An O atom (bonded to 1 In and 2 Ga; 3.11 Å from the defect) at an O vacancy holding one H (charge +1; as H on metal; the missing O was bonded to 3 In; nearest metals In at 1.9 Å, In at 2.2 Å, In at 2.3 Å, Ga at 2.9 Å and Ga at 3.5 Å) in amorphous InGaZnO4 (cooled at 3 K/ps) was studied in LAK on r²SCAN geometries (remark: such values missed their lab check; a learned potential made the glass), where its ¹⁷O quadrupolar coupling constant C_Q equals 4.71 MHz.
Within r2SCAN, an O atom (neighbours Ga at 1.87 Å (which has 5 O), In at 2.06 Å (5 O), In at 2.12 Å (5 O); 2.68 Å from the defect) at an O vacancy holding two H (charge 0; as two H on metals; the missing O was bonded to 3 In and 1 Zn; nearest metals In at 1.9 Å, In at 2.5 Å, In at 2.5 Å, Zn at 2.6 Å and In at 3.6 Å) in amorphous oxide with a metal composition of In:Ga:Zn = 5:1:3 (remark: such values missed their lab check; a learned potential made the glass) is found to have a ¹⁷O quadrupolar coupling constant C_Q of -4.71 MHz and a quadrupole asymmetry parameter η of 0.75.